Q: What does r2SCAN molecular dynamics give for the recoil ejection of HCl from the surface of α-quartz SiO2(0001) with 9.7 geminal silanols per nm² after addition of 4.2 HCl per nm² (single-trajectory MD, 0.381 eV outward-normal recoil of the intact HCl, which has no covalent bonds to the surface and its H 0.93 Å below the highest atom, 1.44 nm² cell, 0 K) (remark: may be off, as the trajectory didn't conserve energy well)?
A: The force pulling the HCl back (at 314.8 fs) is 0.08 eV/Å and the force pulling the HCl back (at 383.8 fs) is 0.07 eV/Å.